Computed values

GGA-PBEsol run on intermetallic BaCaPt [Pnma, No. 62], wavelength: 633, thickness: 10 finished: CIELAB yellow-blue coordinate b* = 29, chroma C* = 29, solar absorption efficiency of a flat surface = 45 %, light transmittance τ_v of a layer of thickness 10 nm under daylight illumination = 51 %, width of the hyperbolic energy window = 0.00 eV, 633 nm reflectivity contrast between light polarizations = 6 points
r²SCAN run on Li6 O4 [C2/m, No. 12] finished: net magnetic moment μ = 0.00 μB/atom
GGA-PBE run on titanium iridium aluminum boride (Ti₂Ir₂AlB₂) [Cmmm, No. 65] finished: volume per atom = 11.9 Å³ per atom
Slack's formula on r2SCAN's elastic constants run on BaB2S4 [I422] finished: Slack-model lattice thermal conductivity κ_L at 300 K = 3.6 W/m-K
r²SCAN run on lithium thorium copper arsenide (LiThCuAs₂) [P3m1, No. 156] (remark: without LO-TO splitting) finished: highest phonon wavenumber at q = 0 (without LO–TO splitting) = 427 1/cm
phonons alone in PBEsol, with the spins held in order, at 300 K run on intermetallic HfFeRu₂ [Fm3̄m, No. 225] finished: ρ_ph(300 K) = 15.48 micro-ohm cm, electron MFP for e-ph scattering ℓ_e-ph(300 K) = 28.5 nm
r²SCAN run on cubic perovskite CsMgF₃ finished: D_calc = 4.82 g/cc, E_hull (compound itself excluded from the hull) = 48 meV/atom, E_coh per atom = 4.46 eV atom⁻¹
r2SCAN+rVV10 run on defect chalcopyrite CdAl₂Te₄ [I4̄, No. 82] finished: D_calc = 4.97 g/cc, E_hull (compound itself excluded from the hull) = -25 meV/atom, E_coh per atom = 3.24 eV atom⁻¹ [experiment: density 5.1 g/cm³ (defect chalcopyrite (uncertain))]